First-principles data

According to PBEsol, Mg at the hcp Ru Σ7 (21-30)[0001] symmetric tilt GB (one segregated atom for every 0.61 nm² of boundary) (remark: the same calculation in r2SCAN missed its lab check) has a min E_seg vs. substitutional solute in bulk Ru (E_seg < 0: segregation favored) of -1.71 eV. At the r2SCAN level, Mn at the coincidence boundary between Ru (0001) and trigonal α-quartz SiO2 (0001) terminated by O (solute on the most open Ru site, one per 0.82 nm², 13:4 cell match, 13.9° rotation, SiO2 strain -0.9% and -0.9%) (remark: not checked against measurements; an idealized interface, with no sites tried inside the SiO2; the solute relaxes over 1 Å off that site) shows an energy change on moving the solute from a substitutional site in bulk Ru to the segregation site of -1.41 eV.